Calculated properties

* Sc₂InAl₂N₅ [Imm2], neutral Al-site vacancy (VAl) (site 2 of 2), supercell size: 50 atoms: r²SCAN mean radial displacement of the defect's first coordination shell (positive outward) 0.167 angstrom, maximum host-atom displacement 0.203 angstrom
* Be₂Si₂P₃As [C2], Si-site Ge (GeSi), 1-in-16 replacement: r²SCAN (remark: doubtful: the cell isn't fully relaxed) energy of substitution 0.41 eV
* TiNi₃ [I4/mmm]: MACE-MPA-0 (machine-learned potential) GH 84.07 GPa, polycrystalline Young's modulus (Hill) 218.2 GPa, C11 259.8 GPa, C12 134.3 GPa, C13 145.9 GPa, C33 245.0 GPa
* InGaSb₂ [Pm], neutral Sb-site vacancy (VSb) (site 2 of 6), 24-atom cell, chemical potentials of the pure elements: HSE06 ΔEf 2.39 eV